r²SCAN predicts that the (21-30) surface of YCo4B [P6/mmm] has a specific surface energy of 2.2 J m-2.